[HISS] Bi5Se8(001) slab (F-43m), 11.9 Å thick (remark: doubtful: it includes the strain energy of another functional's geometry): surface energy = 0.1 J/m²
[PBEsol] In4GaBAs6 (P1), neutral As-site vacancy (V_As) (site 5 of 6), 36-atom supercell, referenced to the pure elements: energy of formation = 1.4 eV